* ZrSn (Pnma): r²SCAN nearest neighbours (Zr–Sn) 2.90 Å
* monoclinic C₄H₈N₂O₃ (P2₁): r2SCAN+rVV10 nearest neighbours (H–N) 1.02 Å, nearest neighbours (C–H) 1.09 Å, nearest neighbours (C–O) 1.25 Å
* cubic FeCrNb₂ (Fm-3m): r²SCAN nearest neighbours (Nb–Cr) 2.66 Å, nearest neighbours (Nb–Fe) 2.66 Å
* orthorhombic Ir₆Ni₅V (Immm): r²SCAN nearest neighbours (Ni–Ir) 2.55 Å, nearest neighbours (V–Ir) 2.59 Å
* triclinic C₈H₁₂ClN₃O (P-1): r2SCAN+rVV10 nearest neighbours (H–N) 1.01 Å, nearest neighbours (C–H) 1.08 Å, nearest neighbours (C–N) 1.33 Å, nearest neighbours (C–O) 1.36 Å, nearest neighbours (C–C) 1.38 Å, nearest neighbours (H–Cl) 2.15 Å
* Y2Ti4Co3N3 (C2/c): r²SCAN nearest neighbours (Ti–N) 2.07 Å, nearest neighbours (Y–N) 2.39 Å, nearest neighbours (Ti–Co) 2.59 Å
* monoclinic YLa₂Rb₃O₆ (C2/m): r²SCAN nearest neighbours (Y–O) 2.33 Å, nearest neighbours (La–O) 2.46 Å, nearest neighbours (Rb–O) 2.92 Å
* orthorhombic MgCaK₂P₂ (Ibam): r2SCAN+rVV10 nearest neighbours (Mg–P) 2.66 Å, nearest neighbours (Ca–P) 2.83 Å, nearest neighbours (K–P) 3.29 Å
* orthorhombic GaSc (Cmmm): r²SCAN nearest neighbours (Ga–Ga) 2.67 Å, nearest neighbours (Sc–Ga) 2.94 Å
* orthorhombic PtRh₄La₂B₄ (Fmmm): r²SCAN nearest neighbours (Rh–B) 2.13 Å, nearest neighbours (Pt–B) 2.22 Å, nearest neighbours (La–B) 3.04 Å
* tetragonal Al₃Cr₄ (I4/mmm): r²SCAN nearest neighbours (Cr–Cr) 2.52 Å, nearest neighbours (Cr–Al) 2.60 Å
* hexagonal Rh₂La₃CaSi₆ (P6/mmm): r²SCAN nearest neighbours (Si–Si) 2.38 Å, nearest neighbours (Rh–Si) 2.39 Å, nearest neighbours (Ca–Si) 3.22 Å, nearest neighbours (La–Rh) 3.23 Å
* cubic AlZn₃Pt₂ (Fd-3m): r²SCAN nearest neighbours (Pt–Zn) 2.53 Å, nearest neighbours (Pt–Al) 2.54 Å
* Rb2Pt(OH)6 (P-3): r2SCAN+rVV10 nearest neighbours (O–H) 0.98 Å, nearest neighbours (Pt–O) 2.03 Å, nearest neighbours (Rb–O) 2.88 Å
* Ca4Ge5Si2 (P2/m): r²SCAN nearest neighbours (Si–Si) 2.32 Å, nearest neighbours (Ge–Si) 2.42 Å, nearest neighbours (Ge–Ge) 2.55 Å, nearest neighbours (Ca–Ge) 3.07 Å
* orthorhombic LaBaLiS₃ (Pnma): r²SCAN nearest neighbours (Li–S) 2.39 Å, nearest neighbours (La–S) 2.94 Å, nearest neighbours (Ba–S) 3.15 Å
* orthorhombic Ni₆WV (Pmm2): r²SCAN nearest neighbours (Ni–Ni) 2.44 Å, nearest neighbours (V–Ni) 2.48 Å, nearest neighbours (W–Ni) 2.48 Å
* monoclinic Sc₆As₂SeS₃ (C2/m): r²SCAN nearest neighbours (Sc–S) 2.58 Å, nearest neighbours (Sc–As) 2.67 Å, nearest neighbours (Sc–Se) 2.76 Å
* tetragonal Pt₂DySi₂ (P4/nmm): r²SCAN nearest neighbours (Pt–Si) 2.38 Å, nearest neighbours (Dy–Si) 3.17 Å
* cubic IrSrRa₂O₆ (Fm-3m): r²SCAN nearest neighbours (Ir–O) 1.93 Å, nearest neighbours (Sr–O) 2.40 Å, nearest neighbours (Ra–O) 3.07 Å
* Ra3HgGe2O8 (P-3m1): r²SCAN nearest neighbours (Ge–O) 1.72 Å, nearest neighbours (Hg–O) 2.36 Å, nearest neighbours (Ra–O) 2.54 Å
* orthorhombic Ti₃S₄ (Cmmm): r²SCAN nearest neighbours (Ti–S) 2.43 Å
* LaAuSi2 (Cmcm): r²SCAN nearest neighbours (Si–Si) 2.42 Å, nearest neighbours (Au–Si) 2.49 Å, nearest neighbours (La–Si) 3.21 Å
* trigonal Pa₂SrSe₆ (P-31m): r2SCAN+rVV10 nearest neighbours (Pa–Se) 2.76 Å, nearest neighbours (Sr–Se) 3.13 Å
* trigonal Sn₂In₆Sr (P-3m1): r²SCAN nearest neighbours (In–Sn) 2.99 Å, nearest neighbours (In–In) 3.00 Å, nearest neighbours (Sr–In) 3.45 Å
* tetragonal IrRhFeNb (I-4m2): r²SCAN nearest neighbours (Fe–Rh) 2.71 Å, nearest neighbours (Nb–Ir) 2.71 Å, nearest neighbours (Nb–Rh) 2.71 Å
* VMoRh3 (C2/c): r²SCAN nearest neighbours (V–Rh) 2.61 Å, nearest neighbours (Mo–Rh) 2.64 Å, nearest neighbours (Rh–Rh) 2.70 Å
* La6InTe5 (C2/m): r2SCAN+rVV10 nearest neighbours (La–In) 3.19 Å, nearest neighbours (La–Te) 3.24 Å
* tetragonal Bi₂Mg₂KCs (P4mm): r2SCAN+rVV10 nearest neighbours (Mg–Bi) 2.98 Å, nearest neighbours (K–Bi) 3.69 Å, nearest neighbours (Cs–Bi) 3.82 Å
* monoclinic TlCu₂O₁₀Se₂ (C2/m): r²SCAN nearest neighbours (Se–O) 1.61 Å, nearest neighbours (Cu–O) 1.78 Å, nearest neighbours (Tl–O) 2.91 Å
* Ba3Zn2Bi4 (C2/m): r2SCAN+rVV10 nearest neighbours (Zn–Bi) 2.81 Å, nearest neighbours (Ba–Bi) 3.51 Å
* tetragonal Ga₈PtY₂ (P4/mmm): r²SCAN nearest neighbours (Pt–Ga) 2.57 Å, nearest neighbours (Ga–Ga) 2.78 Å, nearest neighbours (Y–Ga) 2.97 Å